Simulation summary

La2NiSb (Pnma), -2% uniaxial strain along [001]
functional: PET-OMat-S (machine-learned potential)
volume: 28 Å³/atom

WV2CN2 (Fmmm), constrained to the CrV2CN2 lattice
functional: LDA
density of states within about 0.4 eV of the Fermi level: 0.696 states/eV per atom

Sc4Sb3Se (Cmmm)
functional: r2SCAN
energy of formation: -1.3 eV/atom

Sb6S4Se2Te3 (Cm)
functional: rev-vdW-DF2
calculated band gap: 0.3 eV

C6H2F4O2 (P21/c), (010) plane strained biaxially by +3%, remaining dimensions unchanged
functional: LDA
remark: doubtful
hole mass (harmonic mean over directions): 7.505 m_e

MoPd4 (I4/mmm)
functional: PET-MAD-S 1.6 (machine-learned potential)
bulk modulus: 182 GPa

C2H6N4Se2 (P21/c)
functional: LDA
hole mass (harmonic mean over directions): 1.413 m_e

In5Ga3Te8 (P3m1), constrained to the In5Ga3Se8 lattice
functional: rev-vdW-DF2
calculated band gap: 0.0 eV

Ca2Ni3As (R-3m)
functional: LDA
remark: doubtful: it includes the strain energy of another functional's geometry
energy of formation: -0.5 eV/atom

FeBiTe (P21/c), constrained to the FeSbTe lattice
functional: TASK
calculated smallest direct gap: 0.682 eV

Li3GaTe4 (I-42m)
functional: HSE06
calculated band gap: 0.0 eV

FeCo6Pd (Pmm2)
functional: r2SCAN
density of states within about 0.2 eV of the Fermi level: 0.822 states/eV per atom
spin polarisation near the Fermi level: -68.37 %
largest spin moment on one atom: 2.931 μB

Fe2Pd8Ru (C2/m)
functional: r2SCAN
volume: 15 Å³/atom

V4Cu5O12 (C2/c)
functional: MACE-MPA-0 (machine-learned potential)
shear modulus (Hill average): 35.71 GPa
Young's modulus (Hill average): 98.51 GPa
Poisson's ratio (Hill average): 0.379
longitudinal speed of sound in a polycrystal: 5.961 km/s
transverse speed of sound in a polycrystal: 2.630 km/s
elastic Debye temperature: 398.3 K

TaCo4Ti5 (P4/mmm)
functional: r2SCAN
remark: doubtful: the cells may be in different spin or electronic states, so their differences needn't come from the stated change
volume: 14 Å³/atom

AgSnCl3 (P1)
functional: MACE-MPA-0 (machine-learned potential)
energy of formation: -0.9 eV/atom

Ba2Ir2Al7Sn (P2/m)
functional: HSE06
energy of formation: -0.5 eV/atom

NbIr2Co (Ama2)
functional: PBEsol
energy of formation: -0.5 eV/atom

La3In4Ge2 (C2/m)
functional: r2SCAN
shortest distance from In to its first shell of neighbours: 2.705 Å
longest distance from In to its first shell of neighbours: 2.822 Å

MgHg3S4 (R3m)
functional: PBE0-1/3
calculated smallest direct gap: 2.154 eV

MnFe11Ir4 (Pm-3m)
functional: r2SCAN
density of states within about 0.4 eV of the Fermi level: 0.565 states/eV per atom
spin polarisation near the Fermi level: -36.87 %
largest spin moment on one atom: 3.546 μB

CuAl2-type FeGe2, +3% shear, axes [110] and [001]
functional: BEEF-vdW
net moment: 0.4 μB/atom

RbIF6 (R-3m)
functional: HSE06+BSE
binding energy of the lowest direct exciton: 2.373 eV
energy of the lowest bright exciton: 2.825 eV
onset of strong absorption (10 per μm): 2.723 eV
reflectance at 589 nm: 7.096 %
refractive index at 589 nm: 1.726

Ti6C (P-31m)
functional: HISS
volume: 15 Å³/atom